formula; symmetry; case; method; volume [Å³ per atom]
Pd2Ni2AuIn5; Pm; +2% biaxial strain in the (001) plane; PET-MAD-S 1.6 (machine-learned potential); 19